We ran PET-MAD-S 1.6 (machine-learned potential) on MgCd2Zn3S6 (P3m1) and found that its bulk modulus is 65 GPa. We ran r2SCAN+SOC on MgHg2ZnSe4 (R3m) and found that its volume is 27 Å³/atom. We ran DFT-LDA on Be2GeSiP4 (I-4) (remark: doubtful: it includes the strain energy of another functional's geometry) and found that its energy of formation is -0.3 eV/atom. We ran r2SCAN meta-GGA on Sn2GeSiO8 (Cmm2) and found that its lattice constant a is 6.389 Å, its lattice constant b is 6.405 Å, its lattice constant c is 5.997 Å, its density is 6.308 g/cm³ and its mean distance to the nearest neighbour is 1.868 Å. When Y2NiZn (Amm2) is calculated with DFT (PBEsol), the transverse speed of sound in a polycrystal is 1.706 km/s and the elastic Debye temperature is 208.2 K. When Pb4SiGe3 (Pmm2) is calculated with SevenNet-l3i5 (machine-learned potential) (remark: doubtful: it relaxed to a cell whose proportions differ from the given one's by over 8%), the volume is 31 Å³/atom. We ran r2SCAN meta-GGA on AlSc2Ga2N5 (R-3m) and found that its computed smallest direct gap is 1.935 eV. When Ba2GdSbO6 (Fm-3m) is calculated with DFT (PBEsol), the net moment is 0.7 μB/atom.